DFT results

compound  space group  system  method  result
Nb2S5  Pmmn  atomically thin sheet, 2-layer  r²SCAN+D3(BJ)  cleavage energy Ecl 0.27 J/m2
Ca4P2O  I4/mmm  (100)-oriented surface, 8.9 Å thin film  PBE+D4  electron affinity (EA) 1.98 eV